Simulation summary

## monoclinic TiWO$_5$ in Pm, #6, ε$_{biax}$ = +1% in the (001) plane
r²SCAN results
longest distance from Ti to its first shell of neighbours: 2.155 Å
strain normal to the (001) plane: -0.638 %

## HfTi7Si8 in Pm, -3% biaxial strain in the (001) plane
GGA-PBEsol results
longest distance from Ti to its first shell of neighbours: 2.802 Å
strain normal to the (001) plane: 2.930 %

## orthorhombic TiF$_2$Br$_2$ in Cmmm, #65, ε$_{biax}$ = +1.6% in the (010) plane
PBE+D3(BJ) results
longest distance from Ti to its first shell of neighbours: 1.987 Å
strain normal to the (010) plane: -0.356 %

## HfTi3N4 in Cmmm, +1% biaxial strain in the (100) plane
r²SCAN results
longest distance from Ti to its first shell of neighbours: 2.182 Å
strain normal to the (100) plane: -0.597 %

## monoclinic NbTi$_3$Si$_3$Ge in Pm, #6, +1% uniaxial strain parallel to [100]
GGA-PBEsol results
longest distance from Ti to its first shell of neighbours: 3.079 Å
mean transverse strain: -0.214 %

## orthorhombic TiO$_2$ (titanium dioxide) in Pnma, #62
GGA-PBEsol results
longest distance from Ti to its first shell of neighbours: 1.981 Å

## orthorhombic ordered TiSe$_{0.5}$S$_{0.5}$ in Imm2, #44, ε$_{biax}$ = -1.5% in the (100) plane
GGA-PBE results
longest distance from Ti to its first shell of neighbours: 2.545 Å
strain normal to the (100) plane: 1.234 %

## orthorhombic CuCoTiO$_4$ in Imma, #74, ε$_{biax}$ = -1% in the (001) plane
GGA-PBEsol results
longest distance from Ti to its first shell of neighbours: 1.971 Å
strain normal to the (001) plane: 1.305 %

## FeOCl-type titanium nitride bromide, ε$_{biax}$ = -0.75% in the (001) plane
PBE+D3(BJ) results
longest distance from Ti to its first shell of neighbours: 2.004 Å
strain normal to the (001) plane: 0.597 %

## orthorhombic Ba$_2$SrTi$_3$O$_9$ in Cmmm, #65, 16 GPa
r²SCAN results
longest distance from Ti to its first shell of neighbours: 1.955 Å
change in volume: -7.164 %

## Ge2ZrTiO6 in Pmm2
GGA-PBEsol results
longest distance from Ti to its first shell of neighbours: 1.710 Å

## orthorhombic HfTi$_2$Si$_3$ in Cmmm, #65
GGA-PBEsol results
longest distance from Ti to its first shell of neighbours: 2.840 Å

## triclinic TiGeSi$_2$N$_4$O$_2$ in P1, #1
GGA-PBEsol results
longest distance from Ti to its first shell of neighbours: 1.919 Å

## C54 TiSi2 in Fddd
GGA-PBEsol results
longest distance from Ti to its first shell of neighbours: 2.750 Å

## monoclinic HfZr$_2$TiO$_8$ in Pm, #6, ε$_{biax}$ = -1.5% in the (100) plane
GGA-PBEsol results
longest distance from Ti to its first shell of neighbours: 2.283 Å
strain normal to the (100) plane: 0.904 %

## monoclinic Pb$_3$ZrTi$_2$O$_9$ in Pm, #6, ε$_{biax}$ = +3% in the (010) plane
GGA-PBEsol results
longest distance from Ti to its first shell of neighbours: 2.339 Å

## monoclinic TiSi$_2$O$_6$ in C2, #5, ε$_{biax}$ = -0.5% in the (100) plane
GGA-PBEsol results
longest distance from Ti to its first shell of neighbours: 1.807 Å
strain normal to the (100) plane: 0.129 %

## monoclinic TiIrPd$_2$Si$_4$ in Pm, #6, ε$_{biax}$ = +1% in the (001) plane
GGA-PBEsol results
longest distance from Ti to its first shell of neighbours: 2.521 Å
strain normal to the (001) plane: -1.131 %

## monoclinic TiBr$_4$ (titanium tetrabromide) in C2/c, #15, ε$_{biax}$ = -2.4% in the (001) plane
r²SCAN+D3(BJ) results
longest distance from Ti to its first shell of neighbours: 2.709 Å
strain normal to the (001) plane: 1.025 %

## h-TiAl$_2$, ε$_{biax}$ = -1.5% in the (001) plane
GGA-PBEsol results
longest distance from Ti to its first shell of neighbours: 2.927 Å
strain normal to the (001) plane: 1.055 %

## orthorhombic ordered Zr$_{0.25}$Ti$_{0.75}$O$_2$ in C222, #21, +1.5% uniaxial strain parallel to [010]
GGA-PBE results
longest distance from Ti to its first shell of neighbours: 2.105 Å
mean transverse strain: -0.461 %

## orthorhombic HfTi$_4$C$_2$N$_3$ in Imm2, #44, ε$_{biax}$ = +2% in the (001) plane
GGA-PBE results
longest distance from Ti to its first shell of neighbours: 2.254 Å
strain normal to the (001) plane: -1.003 %

## orthorhombic Ti$_2$TaVSi$_4$ in Pmm2, #25, ε$_{biax}$ = +1.5% in the (001) plane
GGA-PBE results
longest distance from Ti to its first shell of neighbours: 2.970 Å

## Ba2ZrTiO6 in Pmm2
GGA-PBE results
longest distance from Ti to its first shell of neighbours: 2.077 Å

## monoclinic TiPdNi$_2$Si$_4$ in Pm, #6, ε$_{biax}$ = -1% in the (001) plane
DFT-LDA results
longest distance from Ti to its first shell of neighbours: 2.924 Å
strain normal to the (001) plane: 1.234 %

## orthorhombic ordered Hf$_{0.5}$Ti$_{0.5}$O$_2$ in Pmmn, #59, 5 GPa
GGA-PBE results
longest distance from Ti to its first shell of neighbours: 1.961 Å
change in volume: -3.062 %

## orthorhombic TiPtSi in Pnma, #62, ε$_{biax}$ = +3% in the (001) plane
GGA-PBEsol results
longest distance from Ti to its first shell of neighbours: 3.413 Å
strain normal to the (001) plane: -2.006 %

## HfTi3Si2Ge2 in Pm, -1.2% uniaxial strain along [100]
GGA-PBE results
longest distance from Ti to its first shell of neighbours: 2.943 Å
mean transverse strain: 0.291 %

## orthorhombic TiV$_2$NbO$_8$ in Cmm2, #35, -1% uniaxial strain parallel to [001]
GGA-PBEsol results
longest distance from Ti to its first shell of neighbours: 1.999 Å
mean transverse strain: 0.293 %

## orthorhombic ordered Hf$_{0.75}$Ti$_{0.25}$N in Pmm2, #25
r²SCAN results
longest distance from Ti to its first shell of neighbours: 2.217 Å

## LiTiV2O6 in Cm, -1.6% biaxial strain in the (100) plane
GGA-PBEsol results
longest distance from Ti to its first shell of neighbours: 2.082 Å
strain normal to the (100) plane: 1.318 %

## MgZrTiO5 in Amm2
r²SCAN results
longest distance from Ti to its first shell of neighbours: 2.172 Å